First-principles data

- amorphous InGaZnO4, Ga atom (bonded to 5 O and 1 H; to 5 O without the defect; 1.86 Å from the defect) at interstitial H (charge -1; as H on metal; nearest metals Zn at 1.7 Å, Ga at 1.9 Å, In at 3.0 Å, In at 3.3 Å and Zn at 3.4 Å): HSE06 on r²SCAN geometries (remark: such values missed their lab check; a learned potential made the glass; usually not the lowest form at this charge) ⁷¹Ga NMR quadrupolar coupling parameter C_Q 17.2 MHz